Calculations on the Cd + Re system (two neutral atoms in free space) (lowest electronic state found, spin-unrestricted) with scalar-relativistic r²SCAN yield a S² expectation value at an internuclear distance of 2.6 Å of 8.79 and a S² expectation value at an internuclear distance of 2.8 Å of 8.79.
Calculations on an isolated pair of neutral Br and Tl atoms (lowest electronic state found, spin-unrestricted) with scalar-relativistic r²SCAN yield a S² expectation value at an internuclear distance of 0.8 Å of 0.00, a S² expectation value at an internuclear distance of 0.9 Å of 0.00, a S² expectation value at an internuclear distance of 1 Å of 0.00, a S² expectation value at an internuclear distance of 1.1 Å of 0.00, a S² expectation value at an internuclear distance of 1.2 Å of 0.00 and a S² expectation value at an internuclear distance of 1.3 Å of 0.00.
With scalar-relativistic r²SCAN, we obtain for an isolated Ti⁰–Ti⁰ atom pair (lowest electronic state found, spin-unrestricted) a S² expectation value at an internuclear distance of 0.5 Å of 0.00, a S² expectation value at an internuclear distance of 0.6 Å of 0.00, a S² expectation value at an internuclear distance of 0.7 Å of 0.00, a S² expectation value at an internuclear distance of 0.8 Å of 0.00, a S² expectation value at an internuclear distance of 0.9 Å of 2.01 and a S² expectation value at an internuclear distance of 1 Å of 1.00.
With scalar-relativistic r²SCAN, we obtain for the Be + Ru system (two neutral atoms in free space) (lowest electronic state found, spin-unrestricted) a S² expectation value at an internuclear distance of 0.9 Å of 0.00, a S² expectation value at an internuclear distance of 1 Å of 0.00, a S² expectation value at an internuclear distance of 1.1 Å of 2.02, a S² expectation value at an internuclear distance of 1.2 Å of 2.01, a S² expectation value at an internuclear distance of 1.3 Å of 2.10 and a S² expectation value at an internuclear distance of 1.4 Å of 2.15.
With scalar-relativistic r²SCAN, we obtain for the S + Mo system (two neutral atoms in free space) (lowest electronic state found, spin-unrestricted) a S² expectation value at an internuclear distance of 1.1 Å of 0.00, a S² expectation value at an internuclear distance of 1.2 Å of 2.01, a S² expectation value at an internuclear distance of 1.3 Å of 2.01, a S² expectation value at an internuclear distance of 1.4 Å of 1.00, a S² expectation value at an internuclear distance of 1.5 Å of 1.00 and a S² expectation value at an internuclear distance of 1.6 Å of 1.01.
With scalar-relativistic r²SCAN, we obtain for the S + Lu system (two neutral atoms in free space) (lowest electronic state found, spin-unrestricted) a S² expectation value at an internuclear distance of 1.2 Å of 1.05, a S² expectation value at an internuclear distance of 1.3 Å of 0.75, a S² expectation value at an internuclear distance of 1.4 Å of 0.76, a S² expectation value at an internuclear distance of 1.5 Å of 0.76, a S² expectation value at an internuclear distance of 1.6 Å of 0.75 and a S² expectation value at an internuclear distance of 1.8 Å of 0.75.
With scalar-relativistic r²SCAN, we obtain for the Mg + I system (two neutral atoms in free space) (lowest electronic state found, spin-unrestricted) a S² expectation value at an internuclear distance of 1.8 Å of 0.75, a S² expectation value at an internuclear distance of 2 Å of 0.75, a S² expectation value at an internuclear distance of 2.2 Å of 0.75 and a S² expectation value at an internuclear distance of 2.4 Å of 0.75.
With scalar-relativistic r²SCAN, we obtain for the Na + Cd system (two neutral atoms in free space) (lowest electronic state found, spin-unrestricted) a S² expectation value at an internuclear distance of 0.5 Å of 0.76, a S² expectation value at an internuclear distance of 0.6 Å of 0.77, a S² expectation value at an internuclear distance of 0.7 Å of 0.77, a S² expectation value at an internuclear distance of 0.8 Å of 3.75, a S² expectation value at an internuclear distance of 0.9 Å of 3.76 and a S² expectation value at an internuclear distance of 1 Å of 3.75.